SiO2(101) (α-cristobalite, 4.9 single silanols/nm²), band of the bend of OH bonded to Hf and Si (the higher in wavenumber of 2 such; one mode per cell) at the reacting site after the step O-Hf(C5H5)(OH)2* + H2O → O-Hf(OH)3* + CpH (earlier: HfCp(NMe2)3 binds at O-H and loses NMe2 as HNMe2, then H2O replaces the grafted group's NMe2 with OH, releasing HNMe2 (twice)), 1.6 nm² cell
functional: r2SCAN+rVV10
remark: such values missed their lab check in r2SCAN+rVV10; the product may have lower forms
harmonic frequency: 1113 1/cm
harmonic wavenumber after deuteration (H → D): 823 1/cm